Simulation summary

[vdW-DF3-opt1] (100) MgZr₃N₄ surface (I4/mmm), 11.3 Å film: work function = 2.53 eV
[mTASK] (100) LaHf₂Ir₂ surface (I4/mmm), 8.9 Å film: work function = 2.86 eV
[HSE03] (001) Au₅Cu₂ surface (C2/c), 10.9 Å film (remark: doubtful: the cells may differ in a second way, such as a distortion that only some of them made, so their differences needn't come from the stated change): work function = 4.94 eV
[DFT-HSE06] (110) Rh₄PtGa₅ surface (P4/mmm), 4.1 Å film: work function = 4.75 eV
[DFT-r2SCAN] Hf3Si, (100) film, about 11 Å thick: work function = 3.65 eV
[optB86b-vdW] TiTe₅ (Cmcm), free-standing 2D crystal, 2 layers: work function = 4.57 eV
[DFT-r2SCAN] (110) Ta₂WCu surface (P4/mmm), 4.6 Å film: work function = 4.59 eV
[DFT (LDA)] (100) Co₂WSi₂ surface (I4/mmm), 7.0 Å film: work function = 5.21 eV
[DFT-r2SCAN] (010) CaGa₄ surface (C2/m), 9.1 Å film: work function = 4.07 eV
[DFT-r2SCAN] (010) TiNi₅ surface (Cmmm), 21.1 Å film: work function = 4.54 eV
[DFT-PBEsol] (001) BaIrIn₂ surface (Cmcm), 8.1 Å film: work function = 3.61 eV
[MVS] TaSnS₄ (P2₁/m), free-standing 2D crystal, 2 layers: work function = 5.78 eV
[r²SCAN+SOC] (100) W₂B₃ surface (Imm2), 12.1 Å film: work function = 5.05 eV
[DFT-PBEsol] (100) BaIr₂As₂ surface (I4/mmm), 8.1 Å film: work function = 3.65 eV
[DFT (LDA)] (100) SrRh₂Ga₂ surface (I4/mmm), 8.6 Å film (remark: doubtful): work function = 3.93 eV
[PBEsol+SOC] (100) UWC₂ surface (Pnma), 11.2 Å film: work function = 3.86 eV
[DFT-r2SCAN] (112̄0) NiCo₂Ge₂ surface (P6̄m2), 3.9 Å film (remark: not the ground state): work function = 4.76 eV
[AM05] (101̄0) Sc₂MnRh₃ surface (P3̄m1), 11.5 Å film: work function = 3.09 eV
[DFT-HSE06] (110) Ti₄MnRh₃ surface (P4/mmm), 8.4 Å film: work function = 4.41 eV
[r²SCAN+SOC] (110) IrAu₈ surface (I4/mmm), 12.2 Å film: work function = 5.14 eV
[SOGGA] (100) TiSiSb surface (P4/nmm), 5.4 Å film: work function = 4.31 eV
[DFT-r2SCAN] (010) SnSi₃CGe₃ surface (Amm2), 12.3 Å film: work function = 4.80 eV
[SOGGA] YbPtSb (F-43m), (110) surface, 9.2 Å film: work function = 3.59 eV
[DFT-PBEsol] (112̄0) BaZnAl₂ surface (R3̄m), 6.5 Å film: work function = 3.27 eV